DFT results

PBE run on Sn4CuAu3 (space group C2/m, No. 12) finished: smallest interatomic separation = 2.644 Å
PBE run on TiGeSi (space group C2/c, No. 15) finished: smallest interatomic separation = 2.580 Å
r2SCAN run on ordered AlP0.25As0.25Sb0.5 (space group Cm, No. 8) finished: smallest interatomic separation = 2.376 Å
LDA run on rutile vanadium(IV) oxide(100) (space group P42/mnm, No. 136), film thickness 9.1 Å (remark: doubtful) finished: smallest interatomic separation = 1.721 Å
PBEsol run on Nb5Se2S2 (space group C2/m, No. 12) finished: smallest interatomic separation = 2.458 Å
PBEsol run on Al4Ag3 (space group C2/m, No. 12) finished: smallest interatomic separation = 2.706 Å
PBEsol run on GeSiN2O (space group P21) finished: smallest interatomic separation = 1.644 Å
PBEsol run on β-SbO2 (space group C2/c) finished: smallest interatomic separation = 1.989 Å
PBE run on baddeleyite titanium(IV) oxide finished: smallest interatomic separation = 1.871 Å
r2SCAN run on K5Cl3Br2 (space group C2/m) finished: smallest interatomic separation = 3.150 Å
PBE run on Ag5Mg2 (space group C2/m, No. 12) finished: smallest interatomic separation = 2.899 Å
PBE run on C-type lutetium disilicate finished: smallest interatomic separation = 1.640 Å